| formula | symmetry | system | functional | remark | result |
|---|---|---|---|---|---|
| 2H-YCuO2 | P63/mmc | Ta substituting for Y, 1 in 8 | PBEsol | doubtful | net μ_spin per cell 0.125 μ_B; maximum spin magnetic moment on a single atom 0.114 μ_B |
| In2 Mn1 S6 Zr2 | C2/m | Cd_{In} center, 1 out of 6 | r²SCAN | not the ground state | net μ_spin per cell 14.07 μ_B; maximum spin magnetic moment on a single atom 4.426 μ_B |
| Rb2KAt3 | P-3m1 | neutral At vacancy (next to 3 K and 3 Rb), 24-atom cell | AM05 | doubtful: the moment doesn't fit the electron count, so bands are partly filled on this k-mesh | net μ_spin per cell 0.889 μ_B; maximum spin magnetic moment on a single atom 0.007 μ_B |
| H1 In1 S1 | P-1 | Sb_{S} center, 1 out of 8 | optB88-vdW | - | net μ_spin per cell 0.999 μ_B; maximum spin magnetic moment on a single atom 0.159 μ_B |
| O8 Sr6 Ti1 | Fm-3m | Sc_{Sr} center, 1 out of 12 | HSE06 | doubtful | net μ_spin per cell 1 μ_B |
| In3Ga4P4As3 | R3m | Sn substituting for P (next to 4 In), 1 in 12 | HSE06 | doubtful | net μ_spin per cell 0.000 μ_B; maximum spin magnetic moment on a single atom 0.000 μ_B |
| Al1 Ga1 N3 Sc1 | Cmc2_1 | Sc_{i}^× center, 24-atom host supercell | LDA | doubtful | net μ_spin per cell 0.000 μ_B; maximum spin magnetic moment on a single atom 0.000 μ_B |
| CuAu-type CuInS2 | - | W_{In} center, 1 out of 8 | r²SCAN+D3(BJ)-ATM | - | net μ_spin per cell 1 μ_B; maximum spin magnetic moment on a single atom 0.602 μ_B |